| Crystal | Symmetry | Functional | Remark | Magnetic moment per atom [μB/atom] | lab value |
|---|---|---|---|---|---|
| Li$_{2}$Co$_{5}$GeB$_{2}$ | P4/mbm | r2SCAN | the magnetic order is undecided | 0.1 | - |
| sulvanite (Cu$_{3}$VS$_{4}$) | - | r2SCAN | - | 0.0 | - |
| CaRh$_{6}$Ge$_{3}$Sb | P$\bar{6}$m2 | r2SCAN | - | 0.0 | - |
| HgCdSeS | Cc | r2SCAN | - | 0.0 | - |
| Zr$_{2}$Ni$_{3}$Ga$_{5}$ | Cmc2$_{1}$ | r2SCAN | - | 0.0 | - |
| SrCu3Hf4O12 | Im-3 | r²SCAN+U | - | 0.0 | - |
| LiOH | P4/nmm | r²SCAN+rVV10 | - | 0.0 | - |
| FeCrO$_{3}$ | R3c | r2SCAN | - | 0.0 | - |
| BiMnO3 | Pnma | r2SCAN | - | 0.8 | BiMnO3 (monoclinic perovskite, C2/c): saturation moment per atom 0.72 μB |
| Y$_{3}$VO$_{6}$ | R$\bar{3}$ | r2SCAN | the magnetic order is undecided | 0.2 | - |
| NaCa$_{3}$Fe$_{3}$AlSi$_{8}$O$_{24}$ | P1 | r²SCAN+U | the magnetic order is undecided | 0.1 | - |
| Fe$_{5}$Co$_{4}$ | I4/mmm | r2SCAN | - | 2.4 | - |